Computed values

PET-OMat-S (machine-learned potential) predicts that Ni2FeTe4 (C2/m, #12) (at 2.5 GPa) has a volume of 19.5 Å3/atom.